Calculated properties

- Sc2Ge2Te5 (P3m1), P3m1 order with 36% unlike pairs: PET-OMAD-S (machine-learned potential) (remark: doubtful: it includes the strain energy of another functional's geometry) total energy with respect to the P-3m1 configuration with 29% unlike-atom pairs -5.244 meV/atom
- Y$_{2}$Ge$_{2}$Te$_{5}$ (P3m1), P3m1 order with 43% unlike pairs: r2SCAN+rVV10 (remark: doubtful: it includes the strain energy of another functional's geometry) total energy with respect to the P-3m1 configuration with 29% unlike-atom pairs 18.52 meV/atom
- Pb2Sc2Se5 (P-3m1), P-3m1 order with 43% unlike pairs: PET-OMAD-S (machine-learned potential) (remark: doubtful: it includes the strain energy of another functional's geometry) total energy with respect to the P-3m1 configuration with 29% unlike-atom pairs 24.34 meV/atom
- Ge$_{2}$As$_{2}$Te$_{5}$ (P3m1), P3m1 order with 29% unlike pairs: MACE-MPA-0 (machine-learned potential) (remark: doubtful: it includes the strain energy of another functional's geometry) total energy with respect to the P-3m1 configuration with 29% unlike-atom pairs -0.793 meV/atom
- Ge2Au2Te5 (P3m1): vdW-DF2 (remark: doubtful: it includes the strain energy of another functional's geometry) total energy with respect to the P-3m1 configuration with 29% unlike-atom pairs 14.90 meV/atom
- Ge2V2Te5 (P-3m1), P-3m1 order with 0% unlike pairs: PET-OMat-S (machine-learned potential) (remark: doubtful: it includes the strain energy of another functional's geometry) total energy with respect to the P-3m1 configuration with 29% unlike-atom pairs 32.94 meV/atom